First-principles data

CuCl in its bulk form (F-43m), etch reaction CuCl(s) + 2 NMe3(g) → CuCl(NMe3)2(g) | ωB97M-V//r²SCAN+rVV10 (remark: only r2SCAN+rVV10 has a lab check's verdict) | ΔE$_{overall}$ per atom removed: 0.08 eV
clean m-HfO$_2$($\bar{1}$11), C atom (in C4H9O; bonded to 3 H and C; one of 3 alike) of reacted tBuOH (split into C4H9O (on Hf) and H (on O)), coverage = 0.76/nm2 | r²SCAN ΔSCF on r²SCAN+rVV10 geometries (remark: not checked against measurements; other products may be lower) | core-level C 1s binding-energy shift (relative to C bonded to 3 H and C in gaseous tBuOH): -0.53 eV | initial-state part of the C 1s shift (relative to C bonded to 3 H and C in gaseous tBuOH): 0.58 eV | final-state (screening) part of the C 1s shift (relative to C bonded to 3 H and C in gaseous tBuOH): -1.11 eV
As$_2$Se$_3$ with an amorphous structure, reaction Se-Se + H2O → Se-OH + H-Se of one molecule with one Se-Se bond, at one 2.46 Å bond picked for a low transition state, with the attacked Se bonded to 1 As and 1 Se, and the leaving Se to 1 As and 1 Se at an angle of 80° to the bond | transition-state theory on r²SCAN+rVV10 (remark: not checked against measurements; a learned potential made the glass; no tunnelling or back reaction) | log10 of the frequency factor in s⁻¹ at 900 °C, zero-point term included: 12.2
clean Si$_{0.5}$Ge$_{0.5}$(100)-p(2×2) with buckled dimers and adsorbed SF$_6$, coverage 0.82 per nm², reacted: split into SF3 (on Ge), F (on Ge) and 2 × F (on Si), 3 S-F bonds opened | ωB97M-V//r²SCAN+rVV10 (remark: the same calculation in r2SCAN+rVV10 missed its lab check; one random arrangement of the alloy; other products may be lower) | reactive adsorption energy from the gas (negative if exothermic): -7.86 eV
amorphous phase of In-Ga-Zn-O with 2:1:3 cation stoichiometry, Ga atom (bonded to 4 O; 3.03 Å from the defect) at an O vacancy (charge 0; the missing O was bonded to 2 In and 1 Zn; nearest metals Zn at 1.3 Å, In at 2.1 Å, In at 2.2 Å, Ga at 2.9 Å and Ga at 3.0 Å) | HSE06 on r²SCAN geometries (remark: such values missed their lab check; a learned potential made the glass; the sign means little, as η is near 1) | ⁷¹Ga C_Q: 9.9 MHz
TiN(111) covered by 2/3 ML O + 1/3 ML OH, both on the N sites that continue the bulk lattice, surface O atom (bonded to 3 Ti; level with the adsorbate-free surface's top heavy atom) beside intact adsorbed TaCl5, coverage = 1.08/nm2 | RPBE ΔSCF on r²SCAN+rVV10 geometries (remark: its lab check passed, but had no case like this; an idealized termination; a bond of the surface opens) | O 1s core-level binding energy (CLBE, Fermi-level reference, aligned to one measured peak): 530.39 eV
Al(CH$_3$)$_2$Cl* → Al(CH$_3$)$_2$* + Cl* on Al/Ni-terminated NiAl(110) with 3.0 Me-amd per nm², 1.64 nm² cell, Me-amd: N,N'-dimethylacetamidinate | harmonic transition-state theory on optB88-vdW//rev-vdW-DF2 (remark: the same calculation in rev-vdW-DF2 missed its lab check on clean surfaces' barriers; may be too fast, as any rise to the separated fragments isn't counted) | lg(k$_{fwd}$/s⁻¹) at 200 °C: -2.1 | lg(k$_{fwd}$/s⁻¹) at 300 °C: 0.0 | lg(k$_{fwd}$/s⁻¹) at 400 °C: 1.5 | log10 of the reactive sticking probability at 300 °C, assuming no blocking by the layer: -11.8
2H-MoSe$_2$ (space group P63/mmc) with Br replacing 2.08% of the Se atoms (6.7×10²⁰ cm⁻³), ordered uncharged dopants in a bulk layered crystal, r2SCAN+rVV10-optimized lattice of the undoped material, spin-orbit effects ignored | r²SCAN on r²SCAN+rVV10 geometries (remark: the same calculation in HSE06 missed its lab check) | c-axis optical effective mass of the undoped host at the same electron density in the rigid-band approximation: 0.611 m0 | conductivity effective mass perpendicular to c (pristine host, rigid-band model, same electron density): 0.715 m0
ordered inverse spinel dizinc stannate (P4$_1$22), titanium interstitial (Ti$_\text{i}$) | HSE (remark: a lower state may be missing; the guest may have taken a host atom's site; this method missed its lab check on levels) | emission linewidth at 300 K for hole capture by the +3 charge state: 0.67 eV
C interstitial defect in the vicinity of the nitrided SiO$_2$/4H-SiC{0001} polar-face interface, 5.4 Å into the 4H-SiC from interface 2, the C face, (000-1), of 4H-SiC against nitrided SiO2, bonded to 1 C + 2 Si at charge +2, bonded to 4 Si at charge -2 | HSE (remark: one site in one model; this method missed its lab check; includes rebonding) | vertical charge transition level (charge 0 to -1) above the valence-band maximum of 4H-SiC: 3.16 eV | relaxation energy after the vertical transition from charge 0 to -1: 0.45 eV | vertical charge transition level (charge -1 to 0) above the valence-band maximum of 4H-SiC: 1.91 eV | relaxation energy after the vertical transition from charge -1 to 0: 0.79 eV | ΔQ between the relaxed geometries of charge states 0 and -1: 2.1 amu^½ Å
H interstitial near the amorphous ZrO$_2$/amorphous Al$_2$O$_3$ interface, depth of 0.3 Å in amorphous Al$_2$O$_3$ from interface 2, 1 O neighbor(s) in charge state +1, 2 Zr neighbor(s) in charge state -1 | HSE (remark: one site in one model; its depth differs with its charge; this method missed its lab check) | (+1/-1) charge transition level above the VBM of amorphous ZrO$_2$: 3.61 eV | thermodynamic transition level (+1/-1), energy below the conduction band minimum of amorphous ZrO$_2$: 1.45 eV | (+1/-1) charge transition level above the VBM of amorphous Al$_2$O$_3$: 3.22 eV | thermodynamic transition level (+1/-1), energy below the conduction band minimum of amorphous Al$_2$O$_3$: 2.22 eV
interstitial O at the Σ5 (310)[001] symmetric tilt grain boundary in fcc Cu, one O atom per 0.20 nm² of boundary, pulled along its normal at 0 K with the lateral lattice held, 40-site bicrystal 3.6 Å across at its narrowest with boundaries 12 Å apart | r²SCAN (remark: not checked against measurements) | last normal stress before it first gives way: 10.6 GPa